DFT results

compound & symmetry & system & method & remark & defect formation energy [eV] \\
\hline
tetragonal CoIn$_6$ & P4/mmm & neutral In vacancy (V$_{In}$) (site 2 of 3), 28-atom cell, In-rich & BEEF-vdW & doubtful: it includes the strain energy of another functional's geometry & -0.08 \\
Cd4SSe3 & P3m1 & neutral S vacancy (site 2 of 2), 48-atom cell, from the pure elements & DFT (r2SCAN) & - & 3.18 \\
cubic HfPtCuIn & F$\bar{4}$3m & neutral O in an interstitial position (O$_{i}$), 32-atom cell, from the pure elements & DFT-PBEsol & - & -1.44 \\
trigonal Hf$_3$Zr$_2$SSe$_9$ & P3m1 & neutral Zr-on-Hf antisite (Zr$_{Hf}$) (site 1 of 3), 45-atom cell, from the pure elements & r²SCAN+D3(BJ)-ATM & - & -0.06 \\
cerium cobalt silicide CeCoSi & No. 129 & neutral Ce-on-Co antisite, relative to the pure elements, supercell of 24 atoms & DFT-PBEsol & - & 2.99 \\
Co3Pt5 & Cmmm & neutral Pt vacancy (site 3 of 3), 32-atom cell, Co-rich & MACE-MPA-0 (machine-learned potential) & - & 1.60 \\
orthorhombic La$_3$Pt$_4$Ge$_4$ & Immm & neutral La vacancy (V$_{La}$) (12-fold site), 33-atom cell, from the pure elements & hybrid DFT (HSE06) & doubtful: it includes the strain energy of another functional's geometry & 4.96 \\
tetragonal TiPd$_5$Si & P4/mmm & neutral Ti-on-Pd antisite (Ti$_{Pd}$) (12-fold site), 28-atom cell, from the pure elements & PET-OMat-S (machine-learned potential) & - & 1.14 \\
orthorhombic HfTi$_5$Ga$_6$ & Immm & neutral Hf-on-Ga antisite (Hf$_{Ga}$) (next to 4 Ga, 2 Hf and 6 Ti), 36-atom cell, from the pure elements & DFT-PBEsol & - & 1.61 \\
tetragonal Rh$_5$NiS$_8$ & I$\bar{4}$m2 & neutral Ni-on-S antisite (Ni$_{S}$) (next to 1 Ni and 3 Rh), 28-atom cell, from the pure elements & MS-PBEl & doubtful: it includes the strain energy of another functional's geometry & 2.82 \\
orthorhombic perovskite ScVO$_3$ & - & neutral F in an interstitial position (F$_{i}$), 40-atom cell, from the pure elements & DFT-PBEsol & - & -1.48 \\
double perovskite Ba$_{2}$LuSbO$_{6}$ & - & neutral Sb on the Lu site, relative to the pure elements, supercell of 40 atoms & WC & - & 7.10 \\
orthorhombic Pd$_{14}$CuBi & Amm2 & neutral Cu-on-Pd antisite (Cu$_{Pd}$) (site 2 of 7), 32-atom cell, from the pure elements & DFT (r2SCAN) & - & -0.26 \\
Ti3HfCN3 & Pm-3m & neutral N-on-C antisite, 32-atom cell, from the pure elements & BEEF-vdW & doubtful: it includes the strain energy of another functional's geometry & -1.34 \\
monoclinic CsH$_4$AlO$_2$F$_4$ & C2/c & neutral H self-interstitial (H$_{i}$), 24-atom cell, from the pure elements & DFT-PBEsol & - & 2.50 \\
monoclinic Rb$_2$ThAg$_2$Se$_4$ & C2/m & neutral Ag vacancy (V$_{Ag}$), 27-atom cell, from the pure elements & DFT (r2SCAN) & - & 1.11 \\